Simulation summary

formula, system, functional, remark, "mean ICOHP in the starting surface of the titanium–oxygen back bonds that remain intact, surface Ti subsequently bonded to 1 added F [eV]", "avg. ICOHP (Ti–O back bonds, intact), after modification, surface Ti bound to 1 added F [eV]"
hydroxyl-terminated anatase TiO2(001) (4.7 μ1-OH nm⁻²) after HF adsorption at 0.8 nm⁻², 1.28 nm² surface cell, r2SCAN+rVV10, "a rebuilt layer, which a real surface needn't reach; from a provisional projection", -4.07, -3.97